According to DFT (r2SCAN), Sn₃CoMn₂ in Cmmm has a D_calc of 7.48 g/cm³, a decomposition energy (negative if stable) of 79 meV atom⁻¹, a crystal binding energy relative to isolated atoms of 3.50 eV per atom and a density of states at the Fermi energy of 0.58 per eV per atom.
At the DFT (r2SCAN) level, tetragonal Rh₂NiO₄ shows an enthalpy of formation of -0.93 eV per atom.
At the HSE06, as a correction to r2SCAN+rVV10 level, the (010) face of liberite (BeLi₂SiO₄) shows an ionization energy (HSE06) of 7.90 eV and an electron affinity χ calculated with HSE06 of -0.18 eV.
According to DFT (r2SCAN), Au₄Cu₃Pd in P4/mmm has a modulus of rigidity (G) of 32 GPa and a Young's modulus (Y) of 91 GPa.
According to DFT (r2SCAN), the (112) PdMg surface in P4/mmm has a surface formation energy of 1.40 J m⁻².
At the hybrid DFT (HSE06) level, Ti₄As₂O₁₁ in C2/c shows a minimum vertical separation between the two lowest conduction bands near the CBM (HSE06, up to 5 eV) of 0.00 eV.
At the hybrid DFT (HSE06) level, NbSi₂₃O₄₈ in P1 shows a computed bandgap of 2.78 eV.
At the DFT (r2SCAN) level, TiCd₃₁Se₃₂ in Pm3̄m shows a maximum atomic magnetic moment μ_max of 0.88 μ_B, a volume magnetization μ0M of 0.00 T, an unsigned degree of spin polarisation at EF of 0.00 % and a ferromagnetic stabilization energy relative to the lowest competing magnetic order of -10 meV per magnetic atom.
At the DFT (r2SCAN) level, the (116) Au₂Pd₇Ta₃ surface in I4/mmm shows an E_vac − EF of 4.85 eV.
According to DFT (r2SCAN), perovskite KNiF3 in Pm-3m has a bulk modulus B of 86 GPa. In experiments on KNiF3 (Pm-3m), the bulk modulus is 85.07 GPa (perovskite, 298 K, adiabatic, ultrasonic pulse).
At the rev-vdW-DF2 level, TaTe₅ in Cmcm shows a computed bandgap of 0.00 eV.
According to r2SCAN+U, at the ground state's structure, LuP₃O₉ in Cc has an estimated EC − E_5d(Ce³⁺) of 0.97 eV.
At the DFT (r2SCAN) level, HfCa₂O₄ in Pbca shows a volume of 13.8 A^3/atom.
According to DFT (r2SCAN), the neutral point defect V_Pd in Au₂Pd₃Tb in Cmmm (remark: 4f moments left out) has a total magnetic moment difference (cell with one vacancy minus perfect cell) of 0.00 μ_B.
According to hybrid DFT (HSE06), TlAgTi₄P₆O₂₄ in R3̄ has an enthalpy of formation of -2.54 eV per atom.
At the DFT (r2SCAN) level, Y₂AsS in Pnma shows a volume of 23.7 A^3/atom.
At the DFT (r2SCAN) level, the (010) surface of K2Cr4O13 in Pc shows a r2SCAN-calculated energy of nondissociative adsorption of H₂ of -0.06 eV.
At the DFT (r2SCAN) level, In₄CdAs₄S in R3m shows a volume of 28.0 A^3/atom.
According to DFT (r2SCAN), the (110) OsTcTa₂ surface in Fm3̄m has an E_vac − EF of 4.72 eV.
At the DFT (r2SCAN) level, the (100) Al₁₃Rh₄ surface in C2/m shows a surface formation energy of 1.35 J m⁻².
At the DFT (r2SCAN) level, the (001) surface of Ta4MoC4 in I4/m shows a surface formation energy of 2.05 J m⁻².
At the DFT (r2SCAN) level, BiLi₃SiO₅ in Pna2₁ shows an enthalpy of formation of -2.22 eV per atom.
According to DFT-PBEsol, RuLuB₂ in Pnma has a modulus of rigidity (G) of 127 GPa and a Young's modulus (Y) of 318 GPa.
According to DFT (r2SCAN), GaScZnO₄ in P2₁/m has a volume of 11.4 A^3/atom.